Computed values

HSE06 hybrid DFT predicts that the Au_{In} defect in rock salt indium monoarsenide [Fm-3m] (1/27 substitution) (remark: doubtful) has a density of states within about 0.4 eV of the Fermi energy of 0.391 states/eV per atom.
DFT (PBEsol) gives the v_{Rh}[0] defect in Rh6BSn4 [P63/mmc] (calculated in a cell of 44 atoms) a density of states within about 0.4 eV of the Fermi energy of 0.309 states/eV per atom.
DFT-LDA gives Mo4Se6TeS [P1] a density of states within about 0.4 eV of the Fermi energy of 0.318 states/eV per atom.
v2-sregTM gives the N_{i}[0] defect in LaY4Se5 [R-3m] (calculated in a cell of 30 atoms) a density of states within about 0.4 eV of the Fermi energy of 0.442 states/eV per atom.
HSE06 hybrid DFT gives the Al_{Sb}[0] defect in ordered In0.5Al0.5As0.5Sb0.5 [Pmmn] (calculated in a cell of 32 atoms) a density of states within about 0.4 eV of the Fermi energy of 0.326 states/eV per atom.
r2SCAN meta-GGA gives the Ga_{Mg} defect in MgCuP [P63/mmc] (Ga doping level: 12.5%) a density of states within about 0.4 eV of the Fermi energy of 0.154 states/eV per atom.
r2SCAN+rVV10 gives the v_{Ba}[0] defect (9-fold site) in Ba3Ti2O6 [I4/mmm] (calculated in a cell of 44 atoms) a density of states within about 0.4 eV of the Fermi energy of 0.321 states/eV per atom.
DFT (PBEsol) gives the v_{Y}[0] defect (17-fold site) in Y3Zn9Al2 [C2/m] (calculated in a cell of 28 atoms) a density of states within about 0.4 eV of the Fermi energy of 0.491 states/eV per atom.
optB86b-vdW gives the v_{Cs}[0] defect in Cs2IrClBr5 [I4mm] (calculated in a cell of 36 atoms) a density of states within about 0.4 eV of the Fermi energy of 0.753 states/eV per atom, a spin polarization ratio near the Fermi energy of -34.57 % and a max. atomic spin moment ms of 0.738 Bohr magnetons.
DFT (PBEsol) predicts that the Sb_{Ge} defect in La3GeSe2 [C2/m] (1/5 substitution) has a density of states within about 0.4 eV of the Fermi energy of 0.406 states/eV per atom.
r2SCAN+SOC predicts that Ti2Rh [Cmcm] has a density of states within about 0.4 eV of the Fermi energy of 0.862 states/eV per atom.
HSE06 hybrid DFT gives the Ta_{Pt} defect in NbSnPtS6 [P3m1] (1/4 substitution) a density of states within about 0.4 eV of the Fermi energy of 0.266 states/eV per atom.
HSE06 hybrid DFT gives the Ba_{La} defect in LaTi2Rh2 [I4/mmm] (1/5 substitution) a density of states within about 0.4 eV of the Fermi energy of 0.729 states/eV per atom.
MS-B86bl predicts that the Cl_{S} defect in UPS [P4/nmm] (1/8 substitution) has a density of states within about 0.4 eV of the Fermi energy of 1.483 states/eV per atom, a spin polarization ratio near the Fermi energy of 72.56 %, a net μ_spin per cell of 17.8 Bohr magnetons and a max. atomic spin moment ms of 2.115 Bohr magnetons.
HSE12s predicts that the v_{Ni}[0] defect in Sr2NiCuSb2 [P-6m2] (calculated in a cell of 24 atoms) (remark: doubtful) has a density of states within about 0.4 eV of the Fermi energy of 0.227 states/eV per atom.
optB88-vdW gives Nb6RhAu [Pm-3] a density of states within about 0.4 eV of the Fermi energy of 1.035 states/eV per atom.
r2SCAN+SOC gives the P_{C} defect (next to 6 Ta) in Zr2Ta2MoC5 [C2/m] (1/15 substitution) a density of states within about 0.4 eV of the Fermi energy of 0.251 states/eV per atom.
HSE06 hybrid DFT predicts that the K_{Ta} defect in WC-type tantalum(III) nitride (1/18 substitution) has a density of states within about 0.4 eV of the Fermi energy of 0.204 states/eV per atom.
r2SCAN meta-GGA predicts that the Zr_{Sc} defect (6-fold site) in Sc2CoSiGe [C2/m] (1/12 substitution) has a density of states within about 0.4 eV of the Fermi energy of 0.596 states/eV per atom.
r2SCAN+rVV10 gives Sn substituting for Pt in L11 PtCu [R-3m] (1 in 16) a density of states within about 0.4 eV of the Fermi energy of 0.464 states/eV per atom.
r2SCAN meta-GGA gives the Ag_{Pb}[0] defect in Cs2AgPbCl6 [I4/m] (calculated in a cell of 40 atoms) a density of states within about 0.4 eV of the Fermi energy of 0.210 states/eV per atom.
LAK predicts that YbPd2Pt [P4/mmm] has a density of states within about 0.4 eV of the Fermi energy of 0.738 states/eV per atom.
DFT-LDA gives MoIr2Co [Cmcm] a density of states within about 0.4 eV of the Fermi energy of 0.853 states/eV per atom.
DFT (PBEsol) gives the As_{Cu} defect in Cu2Al3 [P-3m1] (1/12 substitution) a density of states within about 0.4 eV of the Fermi energy of 0.283 states/eV per atom.